## 4H-CSi, vanadium on the silicon site neighboring a carbon vacancy defect, lowest-energy structure taken separately for each charge
r2SCAN results
remark: the spin is unsure; not checked against measurements
transition level above valence band (0/-1): 1.34 eV
pressure coefficient of the transition level's height above the valence band (0/-1): -1 meV/GPa
pressure coefficient of the transition level's depth below the conduction band (0/-1): 3 meV/GPa

## HfO4Zr (Pc), scandium on the hafnium site neighboring the hydrogen interstitial, spin-polarized, total moment 0 μB at charge state 0 and 1 μB at charge state -1
HISS results
remark: one charge is never the lowest (negative U); the host itself traps this carrier about as well; this method missed its lab check
transition level above valence band (0/-1): 6.17 eV
transition level below conduction band (0/-1): 0.32 eV